DFT results

HSE06 predicts that AgInAt2 [I4/mcm] has a calculated direct band gap of 0.92 eV and a density ρ of 7.35 g/cc.

HSE06 gives RbSr2InBr6 [Pmn21] a calculated direct band gap of 4.43 eV.

r2SCAN gives Li2FePdO4 [P2/m] a density ρ of 5.23 g/cc and an E_coh of 4.37 eV per atom.

r2SCAN+D4 gives C2NS2Cl3 [P21] a formation energy from the elements of 0.0 eV per atom.